First-principles data

Mo₂P₃ (P6̄m2, hexagonal), Se substitutional on P (6-fold site), site fraction 1/21; DFT (LDA) (remark: doubtful: it includes the strain energy of another functional's geometry); substitution energy E_sub: 1.63 eV
IO₆RbSr₂ (R3̄, rhombohedral), Se substitutional on I, site fraction 1/4; r²SCAN+D3(BJ)-ATM (remark: doubtful: it includes the strain energy of another functional's geometry); substitution energy E_sub: 1.24 eV
Au₄BiInSb₂ (I4/mmm, tetragonal), Pb substitutional on Bi, site fraction 1/4; r²SCAN+SOC; substitution energy E_sub: -0.22 eV
CaGeMg (Pnma, orthorhombic), P substitutional on Ge, site fraction 1/8; hybrid DFT (HSE06) (remark: doubtful: it includes the strain energy of another functional's geometry); substitution energy E_sub: -0.50 eV